First-principles data

Calculations on the reaction Hf-O + CH3OH → Hf-OCH3 + H-O of one molecule with one Hf-O bond in a-HfO2 (one scissile bond of 2.25 Å chosen for a low-energy product, 6 O around the attacked Hf, 3 Hf around the leaving O at 106° and 140° to the scissile bond) with r2SCAN+rVV10 (remark: a learned potential made the glass; other bonds change too; the molecule splits at another bond first; the attacked bond doesn't fully break) yield a ZPVE contribution to the reaction energy ΔEr (w.r.t. the gas-phase reactant and guest-free glass) of 0.11 eV. Calculations on the reaction Si-N + H2 → Si-H + H-N of one molecule with one Si-N bond in amorphous SiBCN containing 8 atomic percent hydrogen (modeled as Si28B24N54C8H10) (one reaction site selected for a low transition state, bond length 1.82 Å, 4 N on the attacked Si, 1 B and 2 Si on the leaving N, angles to that bond at N of 78° and 136°) with r2SCAN+rVV10 (remark: the glass is a bond-switching model; other bonds change too; this glass's gap and easiest reactions may be those of defects; the molecule splits at another bond first) yield a ZPVE contribution to the reaction energy ΔEr (w.r.t. the gas-phase reactant and guest-free glass) of 0.33 eV. With r2SCAN+rVV10, we obtain for the etch step *AlI + *I → AlI2(g) (the Al is an adatom, and takes I from the terrace) on (111) surface of aluminum carrying 0.9 I per nm² on the terrace (periodic surface cell, 1.10 nm² in area) (remark: the open-shell product is less sure) a ZPE correction to the reaction energy toward the non-interacting products of -0.01 eV. Calculations on the reaction SiH3* → SiH2* + H* (decomposition of an adsorbed fragment; the group's H moves to a surface Ge atom that is three or more bonds from its site, and its Si atom bonds to a surface Ge atom that is two bonds from its site) at the two atoms of one dimer (Ge-SiH3 and Ge-H) on otherwise bare Si(001)-2×1 with a single-atomic-layer Ge termination (slab model with a 2.36 nm² lateral cell) with r2SCAN+rVV10 (remark: a state with two lone dangling bonds may have a lower, spin-polarized form) yield a ΔZPE of reaction of 0.00 eV. With r2SCAN+rVV10, we obtain for the etch step (*O)3Si(CH3) + HCl(g) → (*O)3SiCl + CH4(g) (HCl replacing CH3) on a-SiO2 with a surface Si-CH3 concentration of 4.1 × 10¹⁴ cm⁻² (Si center with bond distances of 1.61, 1.64 and 1.66 Å to O and 1.84 Å to C before reaction, 1.84 Å bond cleaved, 1.45 nm² simulation cell) (remark: may include the release of crowding strain; one patch of a glass that a learned potential made; one site of one small amorphous model) a ZPE correction to the reaction energy (separated reactants → separated products) of 0.07 eV. With r2SCAN+rVV10, we obtain for the reaction Zn-O + HF → Zn-F + H-O of one molecule with one Zn-O bond in a-InGaZnO4 (local environment of one typical 1.99 Å bond: 4 O around the attacked Zn, 3 Zn and 1 In around the departing O, with angles of 107°, 108° and 126° to the bond at the latter) (remark: a learned potential made the glass; other bonds change too; the molecule falls apart with no barrier) a ZPVE contribution to the reaction energy ΔEr (w.r.t. the gas-phase reactant and guest-free glass) of 0.12 eV. With r2SCAN+rVV10, we obtain for the reaction Sc-O + H2O → Sc-OH + H-O of one molecule with one Sc-O bond in amorphous Sc2O3 (at one 2.04 Å bond picked as typical, with the attacked Sc bonded to 5 O, and the leaving O to 4 Sc at angles of 88°, 89° and 134° to the bond) (remark: a learned potential made the glass; other bonds change too; the molecule falls apart with no barrier; the attacked bond doesn't fully break) a ZPVE contribution to the reaction energy ΔEr (w.r.t. the gas-phase reactant and guest-free glass) of 0.11 eV. With r2SCAN+rVV10, we obtain for the reaction Cu(acac)2 → Cu(acac)* + acac* (dissociative adsorption) on uncovered Ru(0001) surface (slab model with a 1.01 nm² lateral cell) a zero-point energy correction to the reaction energy from the separated reactants to the product of -0.06 eV. Calculations on the reaction Br* + H* → HBr(g) (recombinative desorption) at two bonded surface atoms (Si-Br and C-H) on otherwise H-covered (11-20) surface of 4H-SiC (slab model with a 1.07 nm² lateral cell) with r2SCAN+rVV10 yield a difference in zero-point energy between the separated products and the reactant state (products minus reactant) of -0.18 eV. With r2SCAN+rVV10, we obtain for the reaction Al (adatom) + Ga (top layer) → Al (top layer) + Ga (adatom) (an adatom's exchange into the top layer) on GaSb(110) surface without adsorbates (slab model with a 1.58 nm² lateral cell) a ΔZPE of reaction of 0.00 eV. Calculations on the reaction Cl* + H* → HCl(g) (recombinative desorption) at neighbouring atoms of two dimers in one row (Si-Cl and Si-H) on otherwise H-terminated Si(001)-(2×1) with one Sn atom as the dimer partner of the first atom (slab model with a 2.36 nm² lateral cell) with r2SCAN+rVV10 yield a difference in zero-point energy between the separated products and the reactant state (products minus reactant) of -0.08 eV. With r2SCAN+rVV10, we obtain for the reaction SiH4(g) + H* → SiH3* + H2(g) (exchange with a surface group; the molecule's H atom bonds to the surface group's H atom, and the rest of the molecule stays on the surface) at a surface N adatom on H-covered AlN(0001)-2×2 with N adatoms (1.00 nm² cell) (remark: other bonds change too; the product isn't quite the equation's) a ZPE correction to the reaction energy, separated reactants → separated products of -0.17 eV. With r2SCAN+rVV10, we obtain for the ligand transfer Cl* + H(Me2amd) → Me2amd* + HCl (Me2amd = N,N'-dimethylacetamidinate), which hands Me2amd to a top Mg atom (originally bonded to 5 Cl) on MgCl2(10-14) (1.56 nm² cell) (remark: the product has a lower form) a ZPE correction to the reaction energy (separated reactants → separated products) of -0.12 eV. With r2SCAN+rVV10, we obtain for the etch step (*Si)2(*SiH)SiH + F2(g) → (*Si)2SiHF + *SiHF (F2 breaking the Si-Si dimer bond) on H-terminated Si(100)-(2×1), one H per dimer atom (periodic surface cell, 1.18 nm² in area) a zero-point energy correction to the reaction energy, from separated reactants to product of 0.09 eV. Calculations on the ligand transfer F* + SiCl4 → Cl* + SiFCl3, which hands Cl to a top Al atom (originally bonded to 6 F; already with 1 Cl in place of as many F) on α-AlF3(01-12) at its sixfold site (1.92 nm² cell) with r2SCAN+rVV10 (remark: the product has a lower form) yield a ZPE correction to the reaction energy (separated reactants → separated products) of -0.01 eV. With r2SCAN+rVV10, we obtain for the etch step *NH + HCl(g) → Cl (on 1 Ga) + *NH-H (HCl splitting its H-Cl bond) on GaN(10-10) facet whose top Ga atoms each carry one NH2 and whose top N atoms each carry one H (simulation box with 0.99 nm² in-plane area) a ZPE correction to the reaction energy (separated reactants → product) of 0.16 eV. With r2SCAN+rVV10, we obtain for the etch step (*N)2(*NH)Si(NH2) + HF(g) → (*N)2(*NH)SiF + NH3(g) (HF replacing NH2, with a neighbouring group of the surface as the proton's relay) on a-Si3N4 with 4.3 NH2/nm² and 4.3 NH/nm² (Si site, reactant r(Si-N) = 1.71, 1.71, 1.81, 1.85 Å, rupture of the 1.71 Å bond, A_cell = 1.16 nm²) (remark: its edge-sharing tetrahedra may be unusually reactive; one patch of a glass that a learned potential made; one site of one small amorphous model; other bonds change too; the surface is metastable, as it has a lower form) a ZPE correction to the reaction energy (separated reactants → separated products) of 0.03 eV. With r2SCAN+rVV10, we obtain for the reaction Si-O + NH3 → Si-NH2 + H-O of one molecule with one Si-O bond in SiOₓ glass (x = 1.75, simulated as Si40O70) (one representative reaction site, 1.63 Å bond, target Si linked to 3 O and 1 Si, leaving-group O linked to 2 Si at 147° to that bond) (remark: the glass is a bond-switching model; other bonds change too; the attacked bond doesn't fully break) a ZPVE contribution to the reaction energy ΔEr (w.r.t. the gas-phase reactant and guest-free glass) of 0.14 eV. Calculations on the reaction Si-N + NH3 → Si-NH2 + H-N of one molecule with one Si-N bond in a-Si2N2O (a single 1.69 Å bond taken as typical, Si under attack has 1 Si–O and 3 Si–N bonds, leaving N bridges 3 Si with angles of 90° and 156° to the attacked bond) with r2SCAN+rVV10 (remark: a learned potential made the glass; other bonds change too; the attacked bond doesn't fully break) yield a ZPVE contribution to the reaction energy ΔEr (w.r.t. the gas-phase reactant and guest-free glass) of 0.16 eV. Calculations on the reaction Hf-O + HF → Hf-F + H-O of one molecule with one Hf-O bond in a-HfAl2O5 (for a single typical 2.23 Å bond, target Hf 5-fold coordinated by O, leaving O attached to 1 Al and 2 Hf at 100° and 140° to the bond) with r2SCAN+rVV10 (remark: a learned potential made the glass; other bonds change too; the molecule falls apart with no barrier) yield a ZPVE contribution to the reaction energy ΔEr (w.r.t. the gas-phase reactant and guest-free glass) of 0.13 eV. Calculations on the reaction O-H* + O-SiH2I* → (O)2SiH2* + HI (later ligand exchange; following O-H* + SiH2I2 → O-SiH2I* + HI; the grafted Si is bonded to one O of the surface) on hydroxylated α-Al2O3(0001), with 15.3 bridging OH per nm² (1.37 nm² cell) with r2SCAN+rVV10 (remark: other bonds change too) yield a difference in zero-point energy between the separated products and the reactant state (products minus reactant) of -0.18 eV. Calculations on the reaction OH* + MeSO3H → O3SMe* + H2O (surface group's replacement) on hydroxylated h-La2O3(0001) with 10.0 OH/nm² (slab model with a 1.20 nm² lateral cell) with r2SCAN+rVV10 (remark: the product isn't quite the equation's) yield a ZPE correction to the reaction energy, separated reactants → separated products of -0.04 eV. Calculations on the etch step *Ir + *OH + HCl(g) → *Ir-Cl + H2O(g) (HCl turning OH into H2O; once the site has reacted with 1 HCl) on Ir(111), with a quarter layer of O in fcc hollows (2×2) (periodic surface cell, 1.02 nm² in area) with r2SCAN+rVV10 yield a ZPE correction to the reaction energy (separated reactants → separated products) of 0.06 eV. With r2SCAN+rVV10, we obtain for the reaction In (adatom) + Ga (top layer) → In (top layer) + Ga (adatom) (an adatom's exchange into the top layer) on clean GaN(11-20) (1.14 nm² cell) a ΔZPE of reaction of -0.01 eV. Calculations on the reaction Na-O + H2O → Na-OH + H-O of one molecule with one Na-O bond in a-Na2Si2O5 (at one 2.2 Å bond picked for a low transition state and for a low product, with the attacked Na bonded to 3 O, and the leaving O to 1 Si and 2 Na at angles of 87° and 145° to the bond) with r2SCAN+rVV10 (remark: a learned potential made the glass; other bonds change too; the product is barely a minimum) yield a ZPVE contribution to the reaction energy ΔEr (w.r.t. the gas-phase reactant and guest-free glass) of 0.08 eV. Calculations on the reaction TiCl4 → TiCl3* + Cl* (dissociative adsorption) on bare W(110) (1.13 nm² cell) with r2SCAN+rVV10 (remark: other bonds change too) yield a zero-point energy correction to the reaction energy from the separated reactants to the product of 0.02 eV. With r2SCAN+rVV10, we obtain for the reaction Si-O + HBr → Si-Br + H-O of one molecule with one Si-O bond in carbon-bridged OSG (SiCOH) with bridging CH2:O = 1:3 (model Si32C16O48H32) (attack on Si bonded to 3 O and 1 C, cleaving one 1.63 Å bond to O that bridges 2 Si at 130°, site chosen for low TS energy) (remark: the glass is a bond-switching model; the attacked bond doesn't fully break) a ZPVE contribution to the reaction energy ΔEr (w.r.t. the gas-phase reactant and guest-free glass) of 0.14 eV. Calculations on the etch step *CoCl + *Cl → CoCl2(g) (the Co is an adatom, and takes Cl from the terrace) on (0001) surface of cobalt carrying 1.2 Cl per nm² on the terrace (periodic surface cell, 0.84 nm² in area) with r2SCAN+rVV10 (remark: the open-shell product is less sure) yield a ZPE correction to the reaction energy toward the non-interacting products of -0.03 eV. With r2SCAN+rVV10, we obtain for the etch step HCl(g) → Cl (on 3 Y) + H (on 1 O) (HCl splitting its H-Cl bond, starting over Y and O) on fluorinated bixbyite Y2O3(111), with 3.1 bridging F per nm² (1.94 nm² cell) a ZPE correction to the reaction energy (separated reactants → product) of 0.14 eV. Calculations on the etch step *Ag + *Br → AgBr(g) (the Ag is an adatom, and takes Br from the terrace) on (111) surface of silver carrying 0.9 Br per nm² on the terrace (periodic surface cell, 1.15 nm² in area) with r2SCAN+rVV10 yield a ZPE correction to the reaction energy toward the non-interacting products of -0.02 eV. With r2SCAN+rVV10, we obtain for the reaction TiCl2* → TiCl* + Cl* (further dissociation; following TiCl4 → TiCl3* + Cl* and then TiCl3* → TiCl2* + Cl*; the grafted Ti is bonded to four Mo of the surface) on uncovered Mo(110) surface (slab model with a 1.12 nm² lateral cell) (remark: the initial surface has a lower form) a ΔZPE of reaction of 0.00 eV. Calculations on the reaction O-Sn(NMe2)3* + H2O → O-Sn(NMe2)2(OH)* + HNMe2 (co-reactant's ligand exchange; following O-H* + Sn(NMe2)4 → O-Sn(NMe2)3* + HNMe2; the grafted Sn is bonded to one O and one OH of the surface) on hydroxylated rutile SnO2 (110) surface with terminal and bridging OH densities of 4.7 and 4.7 nm⁻² respectively (slab model with a 1.29 nm² lateral cell) with r2SCAN+rVV10 (remark: other bonds change too; sensitive to the slab's thickness) yield a ZPE correction to the reaction energy, separated reactants → separated products of 0.09 eV.